## a-SiO₂ with a surface Si-CH₃ concentration of 4.1 × 10¹⁴ cm⁻², etch step (*O)3Si(CH3) + HF(g) + HF(g) → (*O)3SiF + CH4(g) + HF(g) (HF replacing CH3, with a second HF as the proton's relay), reaction site: Si, initial bonds to O: 1.61, 1.64 and 1.66 Å, to C: 1.84 Å, bond broken: 1.84 Å, cell area: 1.45 nm²
transition-state theory on HSE06-D3(BJ)//r2SCAN+rVV10 with a CCSD(T) cluster correction results
remark: r2SCAN+rVV10 missed its lab check on barriers; a higher saddle may lie on the way; may include the release of crowding strain; one patch of a glass that a learned potential made; one site of one small amorphous model
log10 of the elementary-step rate constant in s⁻¹ from the adsorbed state at T = 25 °C: -33.6
log10 of the elementary-step rate constant in s⁻¹ from the adsorbed state at T = 250 °C: -14.4
log10 of the elementary-step rate constant in s⁻¹ from the adsorbed state at T = 600 °C: -4.3

## N3≡Ga• dangling bond near the Al₂SiO₅/GaN(0001) interface, 0.9 Å into the GaN from interface 1, the Ga face, (0001), of GaN against Al2SiO5, total charge 0, reaction: Ga• + H2 → Ga-H + H
LC-ωPBE results
remark: one path at one site in one model; the end was held apart, and is no minimum; the released atom ends up bonded, not free; not checked against measurements
final-state energy relative to the isolated neutral dangling bond and gas-phase H₂: 1.44 eV

## 3C-SiC (space group F-43m) doped with 3.0×10²¹ cm⁻³ N occupying 6.25% of the C sites, neutral dopants in a periodic supercell, undoped r2SCAN lattice parameters, without SOC
LAK on r2SCAN geometries results
remark: not checked against measurements
height of the Fermi level above the conduction band bottom for rigid-band doping of the pure crystal to the same free-electron density: 0.940 eV
density of states at the Fermi energy for a rigid-band model of the pristine host with equal electron density: 5.6e+21 per eV per cm³

## polar orthorhombic (Pca21) HfO2, (111) film at -1% biaxial strain, single domain, axis 1 the long one and 3 along the polarization as counted from fluorite
r²SCAN results
remark: not checked against measurements
effective piezoelectric coefficient d33,f of a clamped film along the film normal: -2.30 pm/V

## TiSi2 (Fddd), interstitial H, another low site, H next to 2 Si and 2 Ti, 1.50 Å from the nearest ideal Si site
PBEsol on rescaled r2SCAN geometries results
remark: not checked against measurements
energy above the r2SCAN ground-state configuration (H coordinated by 2 Si and 2 Ti, ZPE not included): 0.11 eV

## gas-phase dissociative electron attachment e⁻ + InMe(iBu) → InMe + iBu⁻
r2SCAN-D4//ωB97X-D3(BJ) results
remark: not checked against measurements
E_th (thermochemical, 0 K): 1.01 eV

## S replacing Si at the coincidence heterointerface of the tetragonal polymorph of MoSi₂, (110) face, and the N-terminated (0001) face of WC-prototype TaN, interfacial solute density of one atom per 0.71 nm², 4:9 surface cells in coincidence at 0.1°, TaN side strained by 2.8% and 2.5%
RPBE results
remark: not checked against measurements; an idealized interface, with no sites tried inside the TaN
impurity segregation energy at the most favourable site with respect to a substitutional lattice site in bulk MoSi₂ (negative = exothermic): -1.42 eV

## the aqueous equilibrium C4H8NO4⁺ ⇌ C4H7NO4 + H⁺, ligand, in any protonation state: L-aspartate
r2SCAN-D4/SMD//B3LYP-D4 with no outer waters and a literature proton hydration energy results
remark: the same calculation in ωB97M-V/SMD missed its lab check; the method's mean absolute error on like measurements is 3.4 log units
pK_a at 25 °C: -0.6

## zircon-type hafnium silicate, vacancy on the hafnium sublattice, spin-1/2 center with charge +1 and roughly C1 symmetry
DD-PBE0 on HSE06 geometries results
remark: the state is in doubt
total spin population on the Hf atoms: -0.01 electrons
total spin population on the O atoms: 1.01 electrons
total spin population on the Si atoms: -0.01 electrons

## electron-attachment-induced fragmentation of vapor-phase SeO₂Br₂ into SeO₂Br⁻ and neutral Br
r2SCAN-D4//ωB97X-D3(BJ) results
remark: not checked against measurements
E_th (thermochemical, 0 K): -2.83 eV

## clean (111) facet of Cu, reaction [C5H7O2]* + HfCp(NMe2)3 → NMe2* + [C5H7O2]Hf(C5H5)(NMe2)2* (HfCp(NMe2)3 = (cyclopentadienyl)tris(dimethylamido)hafnium) at a full inhibitor layer of acetylacetone (enol) (bound by Hacac → C5H7O2* + ½ H2; 2.7 per nm²), 1.48 nm² slab cell, gas phase at 10 Pa
transition-state theory on optB88-vdW//r2SCAN+rVV10 results
remark: not checked against measurements; an unconfirmed saddle; with estimated vibrations
log10 of the rate constant from the adsorbed state in s⁻¹ at 250 °C: -2.1

## Sn-doped tetragonal Hf₀.₅Zr₀.₅O₂ (P42/nmc) with 18.8% of the cation sites substituted, 0 GPa, Hf₁₃Zr₁₃Sn₆O₆₄ quasirandom supercell, single configuration
r²SCAN results
remark: not checked against measurements
shortest lattice parameter of the pseudocubic cell: 5.072 Å
intermediate pseudocubic lattice parameter: 5.095 Å
long-axis lattice parameter of the pseudocubic cell: 5.313 Å

## Cl_O defect in a-In-Ga-Zn-O with a cation ratio of In:Ga:Zn = 1:2:1, O site, original bond lengths Zn–O 1.99 Å, In–O 2.16 and 2.23 Å, Ga–O 2.18 Å, E_F at the CBM, referenced to ½Cl₂ and ½O₂
DD-PBE0 results
remark: a learned potential made the glass; not checked against measurements; one site in one model; includes a lasting rearrangement of the glass
energy required to form the defect in charge state -1: 1.68 eV

## Al(CH₃)₃F* → Al(CH₃)₃* + F* on Rh(111)
optB88-vdW//rev-vdW-DF2 results
remark: this method puts whole depositions too far uphill; a bond is so stretched that an adsorbate may be little more than its pieces; a pose with a barely broken bond is lower
surface reaction energy ΔE, each adsorbate in its own cell: 0.30 eV

## an O vacancy with added 2 H near the interface of amorphous Al2O3 on amorphous InGa3Zn2O8, 0.3 Å into the amorphous InGa3Zn2O8 from interface 1
HSE06 results
remark: one site in one model; includes a wider rearrangement of the stack; a lower structure may be missing; not checked against measurements
dissociation energy into 2 separate interstitial H atoms 5.5 Å into amorphous InGa₃Zn₂O₈ (positive if bound), Fermi level at the conduction band minimum of amorphous InGa₃Zn₂O₈: -0.93 eV

## pair of neutral O and Pb atoms in vacuum, most stable electronic state found within the spin-unrestricted approach
scalar-relativistic r2SCAN results
expectation value of the total spin-squared operator S² at r = 1.1 Å: 2.00
expectation value of the total spin-squared operator S² at r = 1.2 Å: 0.00
expectation value of the total spin-squared operator S² at r = 1.3 Å: 0.00
expectation value of the total spin-squared operator S² at r = 1.4 Å: 0.00
expectation value of the total spin-squared operator S² at r = 1.5 Å: 0.00
expectation value of the total spin-squared operator S² at r = 1.6 Å: 0.00

## diamond cubic silicon (Fd3̄m), sulfur-vacancy complex, charge +1, spin 1/2, about Cs symmetry, nucleus: S with 3 Si at 2.31 to 2.32 Å, part of the defect, 4.03 Å from the atom with the most spin
HSE06 results
³³S quadrupolar coupling constant C_Q: 23.2 MHz
asymmetry parameter η: 0.01
spin density integrated over the atom's Voronoi cell: 0.008 electrons
l = 1 component of the spin population in the atom's PAW sphere: 0.002 electrons

## first intermediate in the aqueous cleavage of the Si-C bond of Si(OSiH3)(OH)2-CH3 (a cluster model of a low-k organosilicate) by water, 3 further explicit waters, in pure water, associative path; at this point: adduct
B3LYP-D4/C-PCM results
Si–C(leaving group) distance: 1.881 Å

## β-silicon nitride (P6₃/m), migration of the gold interstitial, path: the lowest for long-range travel along one line, charge -1
GGA-PBEsol results
remark: not checked against measurements
activation energy for migration: 0.17 eV
migration volume (positive if pressure raises the barrier): -0.3 Å³
dE_m/dε for in-plane biaxial strain, (001) plane (ε > 0 in tension): -6 meV/%
dE_m/dε (uniaxial stress ∥ [100], tensile ε > 0): -2 meV/%

## Pca2_1 ZrO₂ (110) slab in vacuum (8 cation layers), clean slab with relaxed in-plane lattice vectors, areas from the initial (as-cut) cell, polar axis along [001]
r2SCAN+rVV10 results
remark: not checked against measurements; the k-mesh can miss a band edge
mean ionization potential (IP) of the top and bottom surfaces: 5.93 eV
mean of the top- and bottom-surface EAs: 1.89 eV
calculated band gap (counting any surface states): 4.04 eV

## ZrO₂ in the monoclinic P21/c phase with cation-site fractions of 6.25% La and 6.25% Gd and a compensating O-site vacancy fraction of 3.12%, 0 GPa, Zr₂₈La₂Gd₂O₆₂ quasirandom supercell, single configuration
r2SCAN+rVV10 results
effective coordination number of lanthanum: 7.0
mean bond distance of La to its bonded neighbours: 2.421 Å
effective coordination number of zirconium: 6.5
mean bond distance of Zr to its bonded neighbours: 2.139 Å
effective coordination number of gadolinium: 6.1
mean bond distance of Gd to its bonded neighbours: 2.282 Å

## amorphous-phase Ga₂O₃, Ga atom (bonded to 4 O; 3.89 Å from the defect) at an O vacancy holding one H (charge -1; as H on metal; the missing O was bonded to 3 Ga; nearest metals Ga at 1.7 Å, Ga at 1.8 Å, Ga at 2.5 Å, Ga at 3.0 Å and Ga at 3.7 Å)
HSE06 on r2SCAN geometries results
remark: such values missed their lab check; a learned potential made the glass; metals trap two of the electrons, and in HSE06 such forms are almost never as stable as charge +1
C_Q (e²qQ/h) of ⁷¹Ga: -21.7 MHz

## single Mn adatom on θ-TaN(0001), with a full layer of NH in the places of the next N
rev-vdW-DF2 results
remark: the same calculation in r2SCAN+rVV10 missed its lab check on metal adatoms; an idealized termination
E_ads (vs. isolated atom, negative = bound): -2.465 eV

## Al₂O₃(0001) (α phase, clean surface), C atom (in CF; bonded to F, and to O and Al of the surface) of reacted CF2 (split into CF (on Al and O) and F (on Al)), at a coverage of 0.73/nm²
HSE06 ΔSCF on r2SCAN+rVV10 geometries results
remark: not checked against measurements; other products may be lower; less sure, as electrons probably drifted into a level that the hole pulls down
ΔBE(C 1s) vs. gas-phase CF₂ (reference C bonded to 2 F): -4.25 eV

## Mo(110)-(2×1) with 0.5 ML of O in threefold hollow sites, Si atom (in SiH2; bonded to 2 H, and to 2 O of the surface) of reacted SiH2I2 (split into SiH2 (on O) and 2 × I (on Mo)), at a coverage of 0.89/nm²
PBEsol ΔSCF on r2SCAN+rVV10 geometries results
remark: not checked against measurements; other products may be lower
ΔBE(Si 2p3/2) vs. Si bonded to 2 H and 2 I in SiH₂I₂(g) after adding Φ of the adsorbate-free surface: -1.08 eV

## cobalt monosilicide (CoSi) (P2₁3), suspended 1.21 nm diameter [100]-oriented nanowire, modeled as a periodic Co₂₄Si₂₄ cell of 48 atoms
r²SCAN results
remark: magnetic here, unlike the bulk, perhaps spuriously; functionals differ widely on its moments
Fermi-level DOS per atom: 0.341 states/(eV atom)

## the reaction CH3NH* → CH3* + NH* on Al-terminated θ-CuAl2(001)
rev-vdW-DF2 results
remark: this method missed its lab check
reaction barrier measured from the adsorbed reactant: 1.81 eV

## gas-phase reaction Mg(OEt)2 → MgH(OEt) + MeCHO
CCSD(T)//PBE0-D3(BJ) results
remark: not checked against measurements; the saddle lies below the separated products
one-step enthalpy of the transition state relative to the reactants at 298 K: 138.8 kJ/mol

## otherwise H-covered 4H-SiC(112̄0), reaction SiHCl(g) → SiHCl* (addition to dangling bonds; the Si atom bridges the two sites) at two bonded surface atoms (bare Si and bare C), A = 1.07 nm² per surface cell
HSE06-D3(BJ)//r2SCAN+rVV10 results
remark: not checked against measurements
reaction energy from separated reactants to product: -3.13 eV

## Si₃N₄/Al₀.₂₅Ga₀.₇₅N (polar faces), mean line of the regular Ga atoms inside the Al0.25Ga0.75N in a stack
PBEsol ΔSCF on HSE06 geometries results
remark: one small model of the interface
ΔE_B(Ga 2p) relative to GaCl₃(g) (solid from E_VBM of Al₀.₂₅Ga₀.₇₅N, gas from E_vac): -10.37 eV

## electron-impact ion-pair formation from gas-phase SnF₂Cl₂ giving SnFCl₂⁺ and F⁻
B2GP-PLYP-D3(BJ)//ωB97X-D3(BJ) results
remark: not checked against measurements
E_th (thermochemical, 0 K): 10.25 eV

## tBuNH2 adsorbed on bare TiN(100), undissociated, 0.86 molecules/nm²
r2SCAN+rVV10 results
length of the shortest adsorbate-to-surface N-Ti bond: 2.32 Å
largest-magnitude change in C-N bond length on adsorption (signed): 0.016 Å